DFT results

At the DFT-LDA level, a two-dimensional crystal of phosphorus shows an E_vac − E_VBM of 6.48 eV. At the SevenNet-0 (machine-learned potential) level, B2 AuLu (Pm-3m) (ε_biax = +2% in the (001) plane) shows an E_strain of 4.036 meV per atom and an average in-plane stress (tensile positive) of 1.527 GPa. According to PET-OMAD-S (machine-learned potential), a sheet of GeSnS2Se2 (+1.2% biaxial strain in its plane) has a frequency of the lowest Γ-point optical mode (negative values denote imaginary frequencies) of 73.15 1/cm. According to PET-OMat-S (machine-learned potential), the sodium lithium sulfide Na5LiS6 (Amm2) (ε_biax = -2.25% in the (001) plane) has an E_strain of 3.699 meV per atom and an average in-plane stress (tensile positive) of -1.262 GPa. According to GLLB-SC, Sc2Ge2Te5 (P-3m1) has an average electron effective mass of 0.49 m_0. At the GGA-PBE level, Fe3SSe2 (P3m1) shows a near-Fermi-level density of states (DOS, window half-width ≈ 0.4 eV) of 1.104 states/eV per atom, a spin polarization near the Fermi level of -33.44 % and a maximum spin magnetic moment on a single atom of 2.768 μB. At the MACE-MPA-0 (machine-learned potential) level, the hafnium tantalum carbide HfTa3C4 (Pm-3m) (in the unit cell of Ta3NbC4) shows a vL (polycrystal) of 7.035 km/s, a polycrystalline shear wave velocity of 4.106 km/s and a Debye temperature derived from elastic moduli of 605.1 K. According to GGA-PBE, cubic barium titanate has a formation energy of -3.06 eV/atom. Experiment gives BaTiO3 (P4mm) a formation enthalpy of -1659.8 kJ/mol (298 K).